LDA run on BiTe (Fm-3m) finished: density of states N(E) averaged over approximately E_F ± 0.2 eV = 0.750 states/eV per atom
r2SCAN run on NbAl2 (I4/mmm), under an applied pressure of 9 GPa finished: density of states N(E) averaged over approximately E_F ± 0.2 eV = 0.564 states/eV per atom, mean Fermi speed = 5.576 10⁵ m/s
LDA run on AgAuNi4Sn4 (Pm), uniaxial strain ∥ [010]: -2.4% finished: density of states N(E) averaged over approximately E_F ± 0.2 eV = 0.351 states/eV per atom, strain-induced change in total energy = 3.488 meV per atom, uniaxial tensile stress (negative in compression) = -2.974 GPa
rev-vdW-DF2 run on NiBNP (P-6m2), lattice parameters set to FeBNP values finished: density of states N(E) averaged over approximately E_F ± 0.2 eV = 0.709 states/eV per atom, mean Fermi speed = 2.582 10⁵ m/s, highest spin moment of any atom = 0.000 Bohr magnetons
WC run on Li2CuGe (F-43m), lattice parameters set to Li2AuGe values finished: density of states N(E) averaged over approximately E_F ± 0.2 eV = 0.303 states/eV per atom, mean Fermi speed = 8.426 10⁵ m/s
PBE run on TaWC2 (P-6m2) finished: density of states N(E) averaged over approximately E_F ± 0.2 eV = 0.389 states/eV per atom, mean Fermi speed = 6.420 10⁵ m/s
LDA run on Cu3Se2 (P4mm), on the lattice of Cu3Te2 finished: density of states N(E) averaged over approximately E_F ± 0.2 eV = 0.634 states/eV per atom
PBE run on WVO4 (Cmmm), uniaxial strain ∥ [010]: +0.5% finished: density of states N(E) averaged over approximately E_F ± 0.2 eV = 0.438 states/eV per atom, degree of spin polarisation around E_F = 59.06 %, highest spin moment of any atom = 1.680 Bohr magnetons, strain-induced change in total energy = 0.250 meV per atom, uniaxial tensile stress (negative in compression) = 1.904 GPa
LDA run on Bi7As3 (Cm), (010) in-plane biaxial strain of -2% (remark: doubtful) finished: density of states N(E) averaged over approximately E_F ± 0.2 eV = 0.151 states/eV per atom
r2SCAN run on PdNiSi2 (Pmn2_1), strained +3.6% in shear between [001] and [100] finished: density of states N(E) averaged over approximately E_F ± 0.2 eV = 0.294 states/eV per atom
PBE run on B2 rhodium aluminide, under an applied pressure of 10 GPa finished: density of states N(E) averaged over approximately E_F ± 0.2 eV = 0.242 states/eV per atom, mean Fermi speed = 6.087 10⁵ m/s
LDA run on RuPt (P-6m2), (11-20) plane strained biaxially by +3%, remaining dimensions unchanged finished: density of states N(E) averaged over approximately E_F ± 0.2 eV = 1.557 states/eV per atom, mean Fermi speed = 3.308 10⁵ m/s
LDA run on Ti2W3Cu (C2) finished: density of states N(E) averaged over approximately E_F ± 0.2 eV = 1.024 states/eV per atom
rSCAN run on Ni2CuIn3 (Cmmm), lattice parameters set to Ni2AuIn3 values finished: density of states N(E) averaged over approximately E_F ± 0.2 eV = 0.486 states/eV per atom
vdW-DF-C09 run on FeNi2O3 (P-3m1), (10-10) in-plane biaxial strain of -0.8% (remark: not the ground state) finished: density of states N(E) averaged over approximately E_F ± 0.2 eV = 1.040 states/eV per atom, degree of spin polarisation around E_F = -37.09 %, highest spin moment of any atom = 3.520 Bohr magnetons, strain-induced change in total energy = 0.715 meV per atom, average in-plane stress (tensile positive) = -1.457 GPa
LDA run on CrGe2S3 (Immm), +2.4% uniaxial strain along [001], other dimensions held finished: density of states N(E) averaged over approximately E_F ± 0.2 eV = 0.266 states/eV per atom, degree of spin polarisation around E_F = 99.31 %, highest spin moment of any atom = 3.930 Bohr magnetons